Calculated properties

Ag2H2P2O7 [Fddd] / r²SCAN / ΔE_hull: 0.0 meV/atom / atomization energy per atom: 4.42 eV atom⁻¹ / crystal density: 4.35 g/cm³
LiCdMnCl6 [P42nm] / r2SCAN+U / ΔE_hull: 42 meV/atom / crystal density: 3.07 g/cm³